DFT results

Formula & Symmetry & Case & Theory & Result \\
\hline
PdNiSi2 & Pmc21 & (010) surface, 5.8 Å film & PBEsol & specific surface energy 2.03 J m⁻² \\
AlIr & P3m1, #156 & Cd incorporated on the Al sublattice (site 2 of 4), -3% (0001) epitaxial strain, dopant fraction 1/16 & PBE & average DOS within approximately ±0.4 eV of the Fermi level 0.553 states/eV per atom \\
ordered Hf$_{0.25}$Ti$_{0.25}$Zr$_{0.5}$O$_{2}$ & C222, #21 & - & PBE & volume per atom 13.7 A^3/atom \\
GaAl7N8 & Cmmm & Cd substituting for Al (site 1 of 4), 1 in 14 & PET-OMat-S (machine-learned potential) & substitution energy E$_{sub}$ 6.29 eV \\